Computed values

formula	functional	result
P2₁/m ZrTe₃ (001) grown on P3̄m1 MgBr₂ (0001)	r2SCAN+rVV10	closest atomic contact across the interface 3.82 Å; interface dipole potential 0.0781 eV
Pm3̄m TiIr₃ (110) grown on Fm3̄m CdF₂ (110)	r2SCAN+rVV10	closest atomic contact across the interface 1.87 Å; interface dipole potential -0.928 eV
I4/mcm TiSb₂ (110) grown on P2₁/c ZrO₂ (110)	r2SCAN+rVV10	closest atomic contact across the interface 1.85 Å; interface dipole potential 2.05 eV
Fm3̄m Al (111) grown on R3̄m B (101̄1), coincidence cell 2	r2SCAN+rVV10	closest atomic contact across the interface 2.13 Å